zinc-blende GaAs was studied in DFT-LDA, where its frequency of the highest optical mode at Γ with LO–TO splitting equals 286 cm-1 and its ωLO(q → 0) equals 286 cm-1. Experimentally, GaAs (F-43m) has a zone-centre LO phonon of 36 meV (listed as maximum phonon energy).